DFT results

r2SCAN+rVV10 predicts that Br2 Ge3 Y3 [C2/m, no. 12] has a density of 5.67 g/cm³, an energy above competing phases of 39 meV/atom, a cohesive energy of 4.81 eV/atom and a states at Fermi level of 0.27 per eV per atom. r2SCAN+rVV10 gives Ca1 Cu1 P1 [P63/mmc, no. 194] a field gradient Vzz at Cu of 11.74 10²¹ V/m², an asymmetry η of the gradient at Cu of 0.00, a quadrupole resonance frequency of ⁶³Cu of 31.23 MHz and a quadrupole coupling of ⁶³Cu of 62.46 MHz.